Computed values

Sc<sub>3</sub>AlO<sub>6</sub> in R-3 / DFT-r2SCAN / static permittivity behind the polarons 13.2 / mean energy of the longitudinal polar phonons 90 meV